[r2SCAN] Ag₂AlF₅ (space group Immm): static relative permittivity = 7
[r2SCAN] double perovskite Sr₂TmSbO₆: static relative permittivity = 17 [experiment: Sr2TmSbO6 (tetragonal): static permittivity 11.4 (at 1 MHz)]